DFT results

Calculations on an O atom (bonded to 3 In at 2.01 to 2.13 Å) in amorphous In-Zn oxide (In:Zn = 5:1) (defect-free, quenched sample 1) with HSE06 on r²SCAN geometries (remark: such values missed their lab check; a learned potential made the glass) yield a NQCC C_Q for ¹⁷O of 6.08 MHz.